## NaH2S(SeH) (Cc)
rev-vdW-DF2 results
formation energy: -0.3 eV per atom